{"compound": "cadmium tin diarsenide", "space_group": "#65", "method": "r2SCAN+rVV10", "E_form [eV per atom]": -0.1, "expt.": "CdSnAs2 (I-42d): formation enthalpy -60.7 kJ/mol"}
{"compound": "Li16Zn8Ge8O31(O2)", "space_group": "P1", "method": "DFT (r2SCAN)", "E_form [eV per atom]": -2.0}
{"compound": "TiHf2O3N2", "space_group": "#36", "method": "DFT (r2SCAN)", "E_form [eV per atom]": -2.8}
{"compound": "beta-sodium aluminum dioxide", "method": "DFT (r2SCAN)", "E_form [eV per atom]": -2.8, "expt.": "formation enthalpy -1137.3 kJ/mol (298 K)"}
{"compound": "PdAg7F4", "space_group": "#164", "method": "DFT (r2SCAN)", "E_form [eV per atom]": -0.8}
{"compound": "SrAl2S4", "space_group": "Cccm", "method": "DFT (r2SCAN)", "E_form [eV per atom]": -1.7}
{"compound": "AlCd2Mg2LiTe6", "space_group": "#21", "method": "HSE06+D3", "E_form [eV per atom]": -0.7}
{"compound": "Hf3Hg4B4", "space_group": "P-3m1", "method": "DFT (r2SCAN)", "E_form [eV per atom]": -0.6}
{"compound": "ZrPr2S5", "space_group": "#62", "method": "DFT (r2SCAN)", "E_form [eV per atom]": -2.2}
{"compound": "BeCo3Ta2", "space_group": "#194", "method": "DFT (r2SCAN)", "E_form [eV per atom]": -0.2}
{"compound": "ScMn3N4", "space_group": "#139", "method": "DFT (r2SCAN)", "E_form [eV per atom]": -1.0}
{"compound": "Zr3N2", "space_group": "Fddd", "method": "DFT (r2SCAN)", "E_form [eV per atom]": -1.6}
{"compound": "HgCu2SiTe2Se2", "space_group": "#5", "method": "r2SCAN+rVV10", "E_form [eV per atom]": -0.2}
{"compound": "V5TaTl2O16", "space_group": "#6", "method": "DFT (r2SCAN)", "E_form [eV per atom]": -2.4}
{"compound": "Pt8K2P", "space_group": "#38", "method": "DFT (PBEsol)", "E_form [eV per atom]": -0.2}
{"compound": "PaInRa2O6", "space_group": "#123", "method": "DFT (r2SCAN)", "E_form [eV per atom]": -3.1}
{"compound": "Ti5Cu2O11", "space_group": "#2", "system": "without spin polarization", "method": "r2SCAN+U", "E_form [eV per atom]": -2.8}
{"compound": "CuSi2P3", "space_group": "#9", "method": "DFT (r2SCAN)", "E_form [eV per atom]": -0.3}
{"compound": "Sr5O4", "space_group": "#129", "method": "r2SCAN+rVV10", "E_form [eV per atom]": -2.6}
{"compound": "Mg3AsN", "space_group": "#62", "method": "DFT (r2SCAN)", "E_form [eV per atom]": -0.9}
{"compound": "BaRb2O2", "space_group": "#164", "method": "r2SCAN+rVV10", "E_form [eV per atom]": -1.8}
{"compound": "PdMg2O4", "space_group": "#91", "method": "r2SCAN+rVV10", "E_form [eV per atom]": -2.0}
{"compound": "FrRb11O11C12N12Se", "space_group": "#1", "method": "r2SCANh", "E_form [eV per atom]": -1.0}
{"compound": "Al2Zn4AgLiO8", "space_group": "#7", "method": "DFT (r2SCAN)", "E_form [eV per atom]": -2.0}